Within HSE06 + SOC, Ge/ZnSeTe (Te content 12.5%) on GaAs(110) is found to have a hole barrier from the first layer into the second of 1.281 eV, a computed first layer's gap of 0.711 eV and a computed second layer's gap of 2.082 eV.